According to r2SCAN, a Zn atom (bonded to 3 O and 1 H; to 4 O without the defect; 1.91 Å from the defect) at an O vacancy holding one H (charge +1; as H on metal; the missing O was bonded to 2 Ga and 1 Zn; nearest metals Ga at 2.1 Å, Zn at 2.3 Å, Ga at 2.4 Å, Ga at 3.0 Å and Zn at 3.2 Å) in amorphous ternary oxide containing gallium and zinc in a mole ratio of 1 to 2 (remark: such values missed their lab check; a learned potential made the glass; includes a lasting rearrangement of the glass; the sign means little, as η is near 1) has a QCC C_Q for Zn-67 of -34.2 MHz and an asymmetry parameter of the nuclear quadrupole interaction of 0.93. At the r2SCAN level, a Zn atom (bonded to 3 O and 1 H; to 4 O without the defect; 1.76 Å from the defect) at an O vacancy holding two H (charge +2; as one H on metal and a hydroxyl; the missing O was bonded to 4 Zn; nearest metals Zn at 1.9 Å, Zn at 1.9 Å, Zn at 2.3 Å, Zn at 2.9 Å and Zn at 3.1 Å) in amorphous Ga-Zn oxide (Ga:Zn = 1:5) (remark: such values missed their lab check; a learned potential made the glass) shows a QCC C_Q for Zn-67 of -23.4 MHz and an asymmetry parameter of the nuclear quadrupole interaction of 0.62.